DFT results

formula & system & method & remark & result \\
\hline
gaseous RhCp(PF3)⁻ & doublet, anion of: (cyclopentadienyl)(trifluorophosphine)rhodium & ωB97X-D3(BJ) & - & shortest Rh-C distance (center to ligand) 2.335 Å; longest Rh-C distance (center to ligand) 2.365 Å; Rh-P distance 2.059 Å; Cp-Rh-P angle 151 degrees \\
gaseous RhCp(C2Me2)⁺ & doublet, cation of: (2-butyne)(cyclopentadienyl)rhodium & ωB97X-D3(BJ) & - & shortest Rh-C distance (center to ligand) 2.042 Å; longest Rh-C distance (center to ligand) 2.233 Å; C2Me2-Rh-Cp angle 153 degrees \\
gaseous Rh(cod)⁻ & singlet, anion of: (1,5-cyclooctadiene)rhodium & ωB97X-D3(BJ) & a ground state's spin is unsure & shortest Rh-C distance (center to ligand) 2.003 Å; longest Rh-C distance (center to ligand) 2.166 Å \\
gaseous Rh(C2H4)(CO) & name: carbonyl(ethylene)rhodium & ωB97X-D3(BJ) & - & shortest Rh-C distance (center to ligand) 1.913 Å; longest Rh-C distance (center to ligand) 2.154 Å; C-Rh-C2H4 angle 142 degrees \\
gaseous Rh(CH2CHCHCH2)Cp & - & PBE0-D3(BJ) & - & shortest Rh-C distance (centre to ligand) 2.091 Å; longest Rh-C distance (centre to ligand) 2.263 Å; intrinsic atomic orbital charge on the central Rh 0.71 e; Bader charge on the central Rh 0.49 e \\
gaseous Rh(C5Me5)(C2H4) & name: (ethylene)(pentamethylcyclopentadienyl)rhodium & ωB97X-D3(BJ) & - & shortest Rh-C distance (center to ligand) 2.055 Å; longest Rh-C distance (center to ligand) 2.256 Å; C2H4-Rh-C5Me5 angle 146 degrees \\
gaseous Rh(EtCp)(chd) & chd: 1,3-cyclohexadiene & PBE0-D3(BJ) & - & shortest Rh-C distance (centre to ligand) 2.088 Å; longest Rh-C distance (centre to ligand) 2.271 Å; intrinsic atomic orbital charge on the central Rh 0.69 e; Bader charge on the central Rh 0.47 e \\
gaseous RhCl(CO)2 & - & PBE0-D3(BJ) & - & shortest Rh-C distance (centre to ligand) 1.792 Å; longest Rh-C distance (centre to ligand) 1.854 Å; Rh-Cl distance (centre to ligand) 2.231 Å; intrinsic atomic orbital charge on the central Rh 0.44 e; Bader charge on the central Rh 0.59 e \\
gaseous Rh(MeCp)(C2H4)2 & name: bis(ethylene)(methylcyclopentadienyl)rhodium & ωB97X-D3(BJ) & - & shortest Rh-C distance (center to ligand) 2.103 Å; longest Rh-C distance (center to ligand) 2.269 Å; C2H4-Rh-C2H4 angle 96 degrees; C2H4-Rh-MeCp angle 132 degrees \\
gaseous Rh(EtCp)(C2H4) & name: (ethylcyclopentadienyl)(ethylene)rhodium & ωB97X-D3(BJ) & - & shortest Rh-C distance (center to ligand) 2.063 Å; longest Rh-C distance (center to ligand) 2.272 Å; C2H4-Rh-EtCp angle 144 degrees \\
gaseous Rh(EtCp)(CO)2 & name: dicarbonyl(ethylcyclopentadienyl)rhodium & ωB97X-D3(BJ) & - & shortest Rh-C distance (center to ligand) 1.864 Å; longest Rh-C distance (center to ligand) 2.288 Å; C-Rh-C angle 91 degrees; smallest C-Rh-EtCp angle 134 degrees; largest C-Rh-EtCp angle 135 degrees \\
gaseous RhCp(thf)⁺ & doublet, cation of: (cyclopentadienyl)(tetrahydrofuran)rhodium & ωB97X-D3(BJ) & - & shortest Rh-C distance (center to ligand) 2.128 Å; longest Rh-C distance (center to ligand) 2.238 Å; Rh-O distance 2.084 Å; Cp-Rh-O angle 141 degrees \\
gaseous RhCp(PMe3)⁺ & doublet, cation of: (cyclopentadienyl)(trimethylphosphine)rhodium & ωB97X-D3(BJ) & - & shortest Rh-C distance (center to ligand) 2.127 Å; longest Rh-C distance (center to ligand) 2.261 Å; Rh-P distance 2.290 Å; Cp-Rh-P angle 131 degrees \\
gaseous Rh(EtCp)(C2H4)⁺ & doublet, cation of: (ethylcyclopentadienyl)(ethylene)rhodium & ωB97X-D3(BJ) & - & shortest Rh-C distance (center to ligand) 2.118 Å; longest Rh-C distance (center to ligand) 2.246 Å; C2H4-Rh-EtCp angle 135 degrees \\
gaseous Rh(MeCp)(CO)2⁺ & doublet, cation of: dicarbonyl(methylcyclopentadienyl)rhodium & ωB97X-D3(BJ) & - & shortest Rh-C distance (center to ligand) 1.959 Å; longest Rh-C distance (center to ligand) 2.260 Å; C-Rh-C angle 96 degrees; C-Rh-MeCp angle 130 degrees \\